Computed values

We ran r2SCAN meta-GGA on PbBAsO5 (space group P31) and found that its elastic stiffness C11 is 139 GPa, its elastic stiffness C12 is 54.9 GPa, its elastic stiffness C13 is 61.8 GPa, its elastic stiffness C33 is 200 GPa, its elastic stiffness C44 is 37.6 GPa and its elastic stiffness C14 is -1.2 GPa.